At the M08-HX level, zinc-blende HgSe shows a computed largest spacing between adjacent energy levels near the Fermi level of 2.151 eV and a computed HOMO-LUMO energy gap ΔEHL of 2.151 eV. In experiments on HgSe (F-43m), the band gap is 0.0 eV (zero-gap material).
At the BEEF-vdW level, CaMg₅P₄ (space group P3̄m1) (remark: without LO-TO splitting) shows a highest phonon wavenumber at q = 0 (without LO–TO splitting) of 346 cm-1.